{"formula": "clean TiN(100) surface", "case": "reaction SiMe2(nBu)(NMe2) → C8H20NSi* + H* (by C-H scission, with the H going to the surface's N; SiMe2(nBu)(NMe2) = butyl(dimethylamino)dimethylsilane), 1.16 nm² cell", "xc": "r2SCAN+rVV10", "remark": "crowded by its periodic images", "Bader atomic charge of the Ti atom taking part in the reaction, at the transition state [e]": 1.86, "Bader atomic charge of the N atom taking part in the reaction, at the transition state [e]": -1.75, "Bader atomic charge of the C atom taking part in the reaction, at the transition state [e]": -1.18, "Bader atomic charge of the H atom taking part in the reaction, at the transition state [e]": 0.33}
{"formula": "bare anatase TiO2(001)", "case": "etch step CH3F(g) → CH3 (on 1 O) + F (on 1 Ti) (CH3F breaking its C-F bond), 1.28 nm² cell", "xc": "r2SCAN+rVV10", "remark": "the saddle covers only a later part of the step", "qTS(Ti) of the reacting atom (Bader) [e]": 2.33, "qTS(O) of the reacting atom (Bader) [e]": -0.92, "qTS(C) of the reacting atom (Bader) [e]": 0.19, "qTS(F) of the reacting atom (Bader) [e]": -0.64}
{"formula": "pristine C54-TiSi₂(001)", "case": "reaction HfI4 → HfI3* + I*, 1.57 nm² cell", "xc": "r2SCAN+rVV10", "remark": "other bonds change too; the saddle may be that of another motion; the slab has a lower form", "Bader atomic charge of the Ti atom taking part in the reaction, at the transition state [e]": 1.34, "Bader atomic charge of the Hf atom taking part in the reaction, at the transition state [e]": 1.57, "Bader atomic charge of the I atom taking part in the reaction, at the transition state [e]": -0.55}
{"formula": "a-Al₂O₃ slab with 7.2 surface OH per nm²", "case": "reaction O-H* + Ti(NMe2)4 → O-Ti(NMe2)3* + HNMe2 (Ti(NMe2)4 = tetrakis(dimethylamido)titanium), 1.11 nm² cell", "xc": "r2SCAN+rVV10", "remark": "one patch of a glass that a learned potential made; other bonds change too; the slab has a lower form", "Bader atomic charge of the Ti atom taking part in the reaction, at the transition state [e]": 2.09, "Bader atomic charge of the N atom taking part in the reaction, at the transition state [e]": -1.22}